Computed values

Ti₂SiN [P6₃/mmc, no. 194] by r2SCAN => (ρλ)_max (worst transport axis) 39.4 ×10⁻¹⁶ Ω m²
Zr2In5 [P4/mbm] by r2SCAN => (ρλ)_max (worst transport axis) 55.8 ×10⁻¹⁶ Ω m²